monoclinic Fe₂Co₅Ni₅ [C2/m] by DFT-HSE06 (remark: doubtful: it includes the strain energy of another functional's geometry) -> ΔHf -0.12 eV/atom
rhombohedral Ba₃Sc₄O₉ [R3̄m] by DFT-PBEsol -> ΔHf -3.33 eV/atom
Hf6AlN [R-3] by DFT-PBEsol -> ΔHf -0.58 eV/atom
tetragonal Sc₄CuAuAg₆ [I4mm] by DFT-r2SCAN -> ΔHf -0.37 eV/atom
hexagonal La₂PtAs₂ [P6₃/mmc] by r2SCAN+D3(BJ)-ATM+SOC (remark: doubtful: it includes the strain energy of another functional's geometry) -> ΔHf -1.61 eV/atom
tetragonal SrAuZnSi₂ [I4̄m2] by DFT-r2SCAN -> ΔHf -0.47 eV/atom
monoclinic Pt₄S₃Se₃Te₂ [Cm] by DFT (LDA) (remark: doubtful: it includes the strain energy of another functional's geometry) -> ΔHf -0.41 eV/atom
monoclinic Sr₂CdTeO₆ [C2/m] by DFT-r2SCAN -> ΔHf -2.17 eV/atom
monoclinic Al₂TeSSe [Cc] by DFT-PBEsol -> ΔHf -0.72 eV/atom
monoclinic Al₈P₅Bi₂As [Pm] by vdW-DF2 (remark: doubtful: it includes the strain energy of another functional's geometry) -> ΔHf -0.54 eV/atom
orthorhombic In₂GaP₂Sb [Imm2] by mBEEF (remark: doubtful: it includes the strain energy of another functional's geometry) -> ΔHf -0.27 eV/atom
Nb4Te3SeS4 [Pm] by SCAN+rVV10 (remark: doubtful: it includes the strain energy of another functional's geometry) -> ΔHf -0.87 eV/atom
monoclinic Mg₂La₈In [C2/m] by r2SCAN+SOC -> ΔHf -0.17 eV/atom
cubic Hf₆ZrTiN₂ [Fm3̄m] by MS-B86bl -> ΔHf -0.67 eV/atom
RhIn2 [P-62m] by DFT-r2SCAN -> ΔHf -0.34 eV/atom
trigonal SrPbZn₂O₂S₂ [P3m1], sheet, number of layers: 1 by SevenNet-0 (machine-learned potential) (remark: doubtful: it includes the strain energy of another functional's geometry) -> ΔHf -1.23 eV/atom
monoclinic SnGeSb₃O₁₀ [C2] by OFR2 (remark: doubtful: it includes the strain energy of another functional's geometry) -> ΔHf -1.37 eV/atom
rhombohedral Cu₃Al₄ [R3̄m] by DFT (LDA) (remark: doubtful: it includes the strain energy of another functional's geometry) -> ΔHf -0.09 eV/atom
Mo2VS3Se3 [Cm] by SCAN+rVV10 (remark: doubtful: it includes the strain energy of another functional's geometry) -> ΔHf -0.85 eV/atom
tetragonal Rb₄NaAgLi₂Te₄ [I4̄2m] by PET-MAD-S 1.6 (machine-learned potential) -> ΔHf -1.12 eV/atom
orthorhombic Pt₂Cu [Cmcm] by DFT-r2SCAN -> ΔHf -0.13 eV/atom
monoclinic Bi₃SbSe₄Cl₄ [Cm] by MACE-MPA-0+D3(BJ) (machine-learned potential) -> ΔHf -0.75 eV/atom
MgSc2Pd3 [P-3m1] by MACE-MPA-0 (machine-learned potential) -> ΔHf -0.86 eV/atom
tetragonal Ti₃Co₂Al [P4/mmm] by DFT-PBEsol -> ΔHf -0.39 eV/atom